Simulation summary

[r²SCAN] BaMg2RhGa [P4/mmm]: net spin moment = 0.07 Bohr magnetons per atom
[r²SCAN] UReB4 [Cmmm]: net spin moment = 0.00 Bohr magnetons per atom
[r²SCAN] CaYGaGe [Amm2]: net spin moment = 0.06 Bohr magnetons per atom
[r²SCAN] NiPdPtAu [P4mm]: net spin moment = 0.40 Bohr magnetons per atom
[r²SCAN] MoMnP2 [P6_3/mmc]: net spin moment = 0.00 Bohr magnetons per atom
[r²SCAN+U] V3Sb(PO4)4 [Pm]: net spin moment = 0.25 Bohr magnetons per atom
[r²SCAN] LiHgPuO5 [C2/c]: net spin moment = 0.00 Bohr magnetons per atom
[r²SCAN] K3PuSi2O7 [Cmcm]: net spin moment = 0.38 Bohr magnetons per atom
[r²SCAN+rVV10] RbPbCuCl6 [C2]: net spin moment = 0.00 Bohr magnetons per atom
[r²SCAN+U+rVV10] AgMnBrCl6 [C2]: net spin moment = 0.00 Bohr magnetons per atom
[r²SCAN] Y2MnGa3 [P6_3/mmc]: net spin moment = 0.57 Bohr magnetons per atom
[r²SCAN] Sr3CaMg [C2/m]: net spin moment = 0.00 Bohr magnetons per atom
[r²SCAN] Ba2SrY2Cu2PtO10 [C2/m]: net spin moment = 0.00 Bohr magnetons per atom
[r²SCAN+U] Tl2NpO2F4 [C2/m]: net spin moment = 0.11 Bohr magnetons per atom
[r²SCAN] RaPt2O6 [P-31m]: net spin moment = 0.00 Bohr magnetons per atom
[r²SCAN+rVV10] La2Y2CSb2 [I4/mmm]: net spin moment = 0.11 Bohr magnetons per atom